## Li₂CdSnPb₂ (No. 160)
PBE results
formation energy per atom: -0.1 eV/atom

## LaPb₂TaO₆ (No. 25)
PBEsol results
conduction-band effective mass: 0.40 m0

## CdAlS₂Cl (No. 10), at p = 4.5 GPa
HSE06@PBE results
calculated bandgap energy: 2.4 eV

## Sn3GeSi2N8 (Pm)
PBEsol results
calculated bandgap energy: 1.2 eV

## hexagonal diamond Si, +3.6% biaxial strain in (0001), no Poisson relaxation
spline MEAM (force field) results
lowest zone-centre optic mode frequency (negative when imaginary): 176.9 cm-1

## ordered Sc₀.₆Al₀.₄N (No. 139)
PBE results
calculated minimum vertical band gap: 0.304 eV

## PbSiC₂ (No. 156), -3% biaxial strain in (0001), no Poisson relaxation
GW (G₀W₀@PBEsol) results
calculated bandgap energy: 1.0 eV

## AlCu (P4/mmm), +1.5% biaxial strain in the (001) plane
PBEsol results
lattice strain perpendicular to the (001) planes: -1.763 %

## ZrTi₅ (No. 187), at p = 10 GPa
MACE-MPA-0 (machine-learned potential) results
average volume per atom: 17 Å³ per atom

## Sn₂PbSi (No. 25), +1.5% (001) biaxial strain
PBE results
remark: doubtful
density of electronic states g(E) within roughly 0.2 eV on either side of the Fermi level: 0.141 states/eV per atom

## In₂GaSb₃ (No. 44)
LDA results
remark: doubtful: it includes the strain energy of another functional's geometry
formation energy per atom: -0.1 eV/atom

## BiAsPI (No. 156)
PET-OMAD-S (machine-learned potential) results
remark: doubtful: it includes the strain energy of another functional's geometry
formation energy per atom: 0.0 eV/atom